With DFT (r2SCAN), we obtain for Sr$_{3}$SiP$_{4}$ in Pnma a bulk/shear modulus ratio of 1.54, a longitudinal sound velocity v$_{L}$ of 5.08 km/s, a S-wave velocity V$_{S}$ of 3.00 km/s, an average acoustic velocity of 3.32 km/s, a Debye temperature of 340 K and a minimum lattice thermal conductivity of 0.73 W/m·K. With DFT (r2SCAN), we obtain for ordered ScMg$_{0.5}$Zn$_{1.5}$ in P$\bar{3}$m1 a bulk/shear modulus ratio of 1.81, a longitudinal sound velocity v$_{L}$ of 5.22 km/s, a S-wave velocity V$_{S}$ of 2.95 km/s, an average acoustic velocity of 3.28 km/s, a Debye temperature of 373 K and a minimum lattice thermal conductivity of 0.90 W/m·K. Calculations on Mg$_{2}$TaAl$_{5}$ in I4/mmm with DFT (r2SCAN) (remark: metallic, and in good metals electrons carry most of the heat) yield a bulk/shear modulus ratio of 1.93, a longitudinal sound velocity v$_{L}$ of 5.90 km/s, a S-wave velocity V$_{S}$ of 3.27 km/s, an average acoustic velocity of 3.64 km/s, a Debye temperature of 421 K and a minimum lattice thermal conductivity of 1.0 W/m·K. With DFT (r2SCAN), we obtain for Hf$_{6}$Pd$_{7}$Al$_{16}$ in Fm$\bar{3}$m (remark: metallic, and in good metals electrons carry most of the heat) a bulk/shear modulus ratio of 1.62, a longitudinal sound velocity v$_{L}$ of 5.72 km/s, a S-wave velocity V$_{S}$ of 3.32 km/s, an average acoustic velocity of 3.69 km/s, a Debye temperature of 435 K and a minimum lattice thermal conductivity of 1.1 W/m·K. Calculations on Pd$_{6}$Si$_{5}$ in P2$_{1}$/m with DFT (r2SCAN) (remark: metallic, and in good metals electrons carry most of the heat) yield a bulk/shear modulus ratio of 2.78, a longitudinal sound velocity v$_{L}$ of 5.48 km/s, a S-wave velocity V$_{S}$ of 2.70 km/s, an average acoustic velocity of 3.03 km/s, a Debye temperature of 366 K and a minimum lattice thermal conductivity of 1.0 W/m·K. With r2SCAN+rVV10, we obtain for Ag$_{4}$HgCl$_{7}$ in P$\bar{1}$ (remark: metallic, and in good metals electrons carry most of the heat) a bulk/shear modulus ratio of 3.50, a longitudinal sound velocity v$_{L}$ of 2.90 km/s, a S-wave velocity V$_{S}$ of 1.32 km/s, an average acoustic velocity of 1.49 km/s, a Debye temperature of 156 K and a minimum lattice thermal conductivity of 0.38 W/m·K. With DFT (r2SCAN), we obtain for Er3Rh3Ga8 in Immm (remark: metallic, and in good metals electrons carry most of the heat) a bulk/shear modulus ratio of 2.00, a longitudinal sound velocity v$_{L}$ of 4.40 km/s, a S-wave velocity V$_{S}$ of 2.41 km/s, an average acoustic velocity of 2.69 km/s, a Debye temperature of 308 K and a minimum lattice thermal conductivity of 0.76 W/m·K. Calculations on BaPtAgSb2 in P4/nmm with r2SCAN+rVV10 (remark: metallic, and in good metals electrons carry most of the heat) yield a bulk/shear modulus ratio of 2.32, a longitudinal sound velocity v$_{L}$ of 3.69 km/s, a S-wave velocity V$_{S}$ of 1.93 km/s, an average acoustic velocity of 2.16 km/s, a Debye temperature of 220 K and a minimum lattice thermal conductivity of 0.49 W/m·K. Calculations on Sc2Ir5GaSi2 in P4/mbm with DFT (r2SCAN) (remark: metallic, and in good metals electrons carry most of the heat) yield a bulk/shear modulus ratio of 2.14, a longitudinal sound velocity v$_{L}$ of 5.27 km/s, a S-wave velocity V$_{S}$ of 2.83 km/s, an average acoustic velocity of 3.16 km/s, a Debye temperature of 381 K and a minimum lattice thermal conductivity of 1.0 W/m·K. Calculations on Ta$_{2}$Si$_{2}$O$_{8}$(SO$_{4}$) in Cc with DFT (r2SCAN) yield a bulk/shear modulus ratio of 1.95, a longitudinal sound velocity v$_{L}$ of 5.61 km/s, a S-wave velocity V$_{S}$ of 3.10 km/s, an average acoustic velocity of 3.45 km/s, a Debye temperature of 419 K and a minimum lattice thermal conductivity of 1.1 W/m·K. With DFT (r2SCAN), we obtain for MgAg$_{7}$Zn$_{4}$ in P$\bar{1}$ (remark: metallic, and in good metals electrons carry most of the heat) a bulk/shear modulus ratio of 3.50, a longitudinal sound velocity v$_{L}$ of 3.88 km/s, a S-wave velocity V$_{S}$ of 1.77 km/s, an average acoustic velocity of 1.99 km/s, a Debye temperature of 234 K and a minimum lattice thermal conductivity of 0.64 W/m·K. With DFT (r2SCAN), we obtain for Y4NiPd3 in Pm (remark: metallic, and in good metals electrons carry most of the heat) a bulk/shear modulus ratio of 3.31, a longitudinal sound velocity v$_{L}$ of 4.19 km/s, a S-wave velocity V$_{S}$ of 1.94 km/s, an average acoustic velocity of 2.19 km/s, a Debye temperature of 233 K and a minimum lattice thermal conductivity of 0.58 W/m·K.